Computed values

## freestanding anatase (I41/amd) TiO₂ (101) slab with 6 cation layers, 2×1 cell, bare, doped with 2 Dy for Ti and 1 O vacancy per 39 Å² cell, dopants in the outermost cation layer
one-shot HSE06 on r2SCAN+rVV10 orbitals and geometries results
remark: the same calculation in r2SCAN+rVV10 missed its lab check
E(Dy at site) − E(Dy at mid-film), negative if favorable: -0.347 eV per Dy